Calculated properties

1. Ag2CuTaS4 [Pmn21]: r2SCAN + spin-orbit coupling r2SCAN gap with the coupling 1.44 eV
2. K2Ga2Sb2O7 [P-3m1, no. 164]: r2SCAN + spin-orbit coupling r2SCAN gap with the coupling 3.71 eV
3. Cs2Ag2ZrSe2S2 [C2, no. 5]: r2SCAN + spin-orbit coupling r2SCAN gap with the coupling 2.35 eV
4. CsSb4O6I [P6/mmm, no. 191]: r2SCAN + spin-orbit coupling r2SCAN gap with the coupling 2.67 eV
5. K2BaCdBr6 [R3, no. 146]: r2SCAN + spin-orbit coupling r2SCAN gap with the coupling 4.10 eV
6. Cs2RbMgH5 [Immm, no. 71]: r2SCAN + spin-orbit coupling r2SCAN gap with the coupling 2.52 eV
7. SrGe2F6 [C2/c, no. 15]: r2SCAN + spin-orbit coupling r2SCAN gap with the coupling 4.63 eV
8. YAgTeS [R-3m, no. 166]: r2SCAN + spin-orbit coupling r2SCAN gap with the coupling 1.56 eV